First-principles data

| Formula | System | Theory | Remark | Result |
|---|---|---|---|---|
| methylated amorphous SiO2 (a model of SiOCH), with 2.8 Si-CH3 and 1.4 OH per nm² | reaction O-H* + MoO2Cl2 → O-MoO2Cl* + HCl at a full inhibitor layer of bis(dimethylamino)dimethylsilane (bound by SiMe2(NMe2)2 + H* → SiC4H12N* + C2H7N; 0.7 per nm²), 1.45 nm² cell, gas at 10 Pa | transition-state theory on r²SCAN+rVV10 | not checked against measurements; one patch of a glass that a learned potential made; the slab may have a lower form; with estimated vibrations | activation energy for reaction out of the adsorbed state from the Arrhenius equation at 400 °C 1.01 eV; log10 of the first-order pre-exponential factor for reaction of the adsorbed species in s⁻¹ at 400 °C 12.5; common logarithm of the forward reaction rate coefficient (per second, from the adsorbed state) at 400 °C 5.0; base-10 logarithm of the reverse rate coefficient in s⁻¹ at 400 °C 8.8; E<sub>A</sub> (Arrhenius) for volatile product desorption at 400 °C 0.26 eV; log10 of the frequency factor for desorption of the gaseous product in s⁻¹ at 400 °C 14.9 |
| a-Si<sub>3</sub>N<sub>4</sub> with 4.3 NH<sub>2</sub>/nm² and 4.3 NH/nm² | reaction N-H* + MoCl5 → N-MoCl4* + HCl at a full inhibitor layer of benzotriazole (bound by benzotriazole + NH2* → C6H4N3* + NH3; 3.4 per nm²), less one molecule per cell,, A = 1.16 nm², P = 10 Pa | transition-state theory on optB88-vdW//r²SCAN+rVV10 | not checked against measurements; from a constrained structure, not a true saddle; its edge-sharing tetrahedra may be unusually reactive; one patch of a glass that a learned potential made; the products lie above the transition state; the slab has a lower form; with estimated vibrations | activation energy for reaction out of the adsorbed state from the Arrhenius equation at 400 °C 0.54 eV; common logarithm of the forward reaction rate coefficient (per second, from the adsorbed state) at 400 °C 9.2; base-10 logarithm of the reactive sticking coefficient, 400 °C -0.2 |
| (2×1)-O/W(110) with 1/2 ML of O at 3-fold sites | reaction H2 → H* + H*, A = 1.13 nm², P = 10 Pa | transition-state theory on optB88-vdW//r²SCAN+rVV10 | r2SCAN+rVV10 missed its lab check on barriers; the saddle may be that of another motion; with estimated vibrations | activation energy for reaction out of the adsorbed state from the Arrhenius equation at 250 °C 0.12 eV; common logarithm of the forward reaction rate coefficient (per second, from the adsorbed state) at 250 °C 9.3; base-10 logarithm of the reverse rate coefficient in s⁻¹ at 250 °C 5.8; base-10 logarithm of the reactive sticking coefficient, 250 °C -2.4 |
| Ru (0001), bare | reaction HfCp(NMe2)3 → C11H22HfN3* + H* (by C-H scission; HfCp(NMe2)3 = (cyclopentadienyl)tris(dimethylamido)hafnium) at a full inhibitor layer of trimethoxy(propyl)silane (bound by Si(nPr)(OMe)3 → SiC6H15O3* + ½ H2; 1.9 per nm²), A = 1.57 nm², P = 10 Pa | transition-state theory on optB88-vdW//r²SCAN+rVV10 | not checked against measurements; an unconfirmed saddle; the inhibitors move aside, over an unknown barrier; with estimated vibrations | activation energy for reaction out of the adsorbed state from the Arrhenius equation at 250 °C 1.67 eV; common logarithm of the forward reaction rate coefficient (per second, from the adsorbed state) at 250 °C -7.7; base-10 logarithm of the reverse rate coefficient in s⁻¹ at 250 °C 9.2; base-10 logarithm of the reactive sticking coefficient, 250 °C -18.5 |